{"compound": "Cu3Sn", "system": "slab cut parallel to the (0001) plane, approximately 9 Å thick, with Ga on the outermost Sn sites", "method": "GGA-PBE", "computed energy gap [eV]": 0.00}
{"compound": "wurtzite CdS", "measured": "band gap 2.42 eV (wurtzite, at Γ)", "method": "HSE06@PBE", "computed energy gap [eV]": 2.00}
{"compound": "Ga2SeS", "space_group": "P3m1", "system": "sheet, 1 layer", "method": "HSE06@PBE", "computed energy gap [eV]": 3.11}
{"compound": "Li4Cl3Br", "space_group": "C2/m", "system": "(010) surface, 9.1 Å film", "method": "HSE06@PBE", "computed energy gap [eV]": 5.88}